crystal & space group & case & functional & remark & electron affinity [eV] & experiment \\
\hline
SnSiGe$_2$ & R3m & (11-20) face, H-terminated 6.2 Å slab & PBE+D3(BJ) & - & 3.21 & - \\
CdHgTe2 & P3m1 & (11-20) surface, 6.9 Å film & DFT (PBEsol) & - & 3.85 & - \\
potassium chloride & - & slab cut parallel to the (110) plane, ≈9 Å thick, K → Na substitution at the outermost K sites & HSE06@PBE & - & 1.92 & - \\
zinc selenide & - & slab cut parallel to the (11-20) plane, roughly 8 angstroms thick & DFT-LDA & - & 4.03 & - \\
HfZrSe$_4$ & P2$_1$/m & (010) face, 7.9-Å-thick slab & r2SCAN meta-GGA & - & 4.37 & - \\
3R-molybdenum disulfide & R3m & isolated sheet, layer count 2 & rVV10 & doubtful & 4.50 & MoS2 (P63/mmc): electron affinity = 4 eV \\
wurtzite cadmium telluride & P6$_3$mc & (11-20) face, 13.8-Å-thick slab & SCAN & - & 3.93 & CdTe (F-43m): electron affinity = 4.28 eV (p-type) \\
Al2PSb & Cm & (010) surface, 4.1 Å film & DFT-LDA & - & 3.76 & - \\